Calculated properties

[derived from HSE06, and from the study of doping limits (r2SCAN+rVV10, against HSE06's band edges)] Ag2CdGeTe2Se2 in C2, #5: span between the two doping limits = 0.32 eV
[derived from HSE06, and from the study of doping limits (r2SCAN, against HSE06's band edges)] WSb2O6 in P-1, #2: span between the two doping limits = 1.81 eV
[derived from HSE06, and from the study of doping limits (r2SCAN+rVV10, against HSE06's band edges)] Zn5Se4S in R3m, #160: span between the two doping limits = 3.04 eV
[derived from HSE06, and from the study of doping limits (r2SCAN, against HSE06's band edges)] chalcopyrite CuGaTe2 in I-42d: span between the two doping limits = 1.07 eV